Calculated properties

crystal  case  method  remark  activation energy from the adsorbed state [eV]
clean TiN(100)  reaction [C5H4N]* + Mo(cht)(CO)3 → [C5H4N]Mo(cht)(CO)2* + CO (Mo(cht)(CO)3 = tricarbonyl(cycloheptatriene)molybdenum) at a full inhibitor layer of pyridine (bound by pyridine → C5H4N* + ½ H2; 4.5 per nm²), A = 1.78 nm² per cell  optB88-vdW//r2SCAN+rVV10  not checked against measurements; from a constrained structure, not a true saddle; its electronic state is in doubt  5.79